First-principles data

amorphous mixed oxide of indium, gallium and zinc in the atomic proportions 1:2:1, O atom (bonded to 1 In, 1 Ga and 1 Zn; 3.14 Å from the defect) at interstitial H (charge -1; as a hydroxyl; nearest metals Ga at 2.4 Å, Ga at 2.5 Å, In at 3.1 Å, Ga at 3.3 Å and Ga at 3.3 Å) by HSE06 on r2SCAN geometries (remark: such values missed their lab check; a learned potential made the glass; metals trap two of the electrons, and in HSE06 such forms are almost never as stable as charge +1; includes a lasting rearrangement of the glass) => nuclear quadrupole coupling constant C_Q of ¹⁷O 5.75 MHz